Y2NiRhSi2 (space group Pmc21), neutral vacancy on the Y sublattice by r²SCAN -> vacancy-induced change in total magnetic moment 0.00 Bohr magnetons
HfTi2C2 (space group P-3m1) by r²SCAN -> calculated band gap 0.00 eV